With WC, we obtain for B$_{4}$N$_{3}$As (#38) (remark: doubtful: it includes the strain energy of another functional's geometry) a ΔE$_{f}$ of -0.55 eV per atom.
With optB88-vdW, we obtain for Pt$_{2}$La$_{3}$N$_{3}$P$_{2}$ (#139) (remark: doubtful: it includes the strain energy of another functional's geometry) a ΔE$_{f}$ of -1.18 eV per atom.
Calculations on GaCr$_{6}$P (#200) with DFT (r2SCAN) yield a ΔE$_{f}$ of -0.03 eV per atom.
Calculations on TaCo3B2 (P6/mmm) with DFT (LDA) yield a ΔE$_{f}$ of -0.53 eV per atom.
With DFT (LDA), we obtain for AlTlPAs (#25) (remark: doubtful: it includes the strain energy of another functional's geometry) a ΔE$_{f}$ of -0.14 eV per atom.
With r2SCAN+D3(BJ), we obtain for Ga$_{3}$SbSTe$_{5}$ (#160) a ΔE$_{f}$ of -0.22 eV per atom.
Calculations on Hf$_{3}$Ge$_{2}$SiN$_{8}$ (#160) with SevenNet-0 (machine-learned potential) yield a ΔE$_{f}$ of -0.94 eV per atom.
Calculations on PtCo2PdNi4 (P-4m2) with DFT (LDA) (remark: doubtful: it includes the strain energy of another functional's geometry) yield a ΔE$_{f}$ of 0.01 eV per atom.
With PET-OMAD-S (machine-learned potential), we obtain for InAg (#191) a ΔE$_{f}$ of 0.00 eV per atom.
Calculations on SnPd$_{3}$ (#225) with PET-OMat-S (machine-learned potential) yield a ΔE$_{f}$ of -0.47 eV per atom.
Calculations on CdSbP (#160) with DFT (PBEsol) yield a ΔE$_{f}$ of 0.14 eV per atom.
With DFT (LDA), we obtain for SnTaMoS$_{6}$ (#8) (remark: doubtful: it includes the strain energy of another functional's geometry) a ΔE$_{f}$ of -0.82 eV per atom.
Calculations on RbKNaSb (P63mc) with DFT (PBEsol) yield a ΔE$_{f}$ of -0.42 eV per atom.
Calculations on CuLaSi (#129) with BEEF-vdW yield a ΔE$_{f}$ of -0.55 eV per atom.
Calculations on SnSi$_{5}$ (#13) with WC (remark: doubtful: it includes the strain energy of another functional's geometry) yield a ΔE$_{f}$ of 0.08 eV per atom.
Calculations on Ni$_{3}$Co$_{2}$ (#71) with DFT (r2SCAN) (remark: doubtful: it includes the strain energy of another functional's geometry) yield a ΔE$_{f}$ of -0.02 eV per atom.